When LaSrO4(010) surface in #8 (4.1 Å slab) is calculated with HISS, the calculated bandgap energy is 0.00 eV.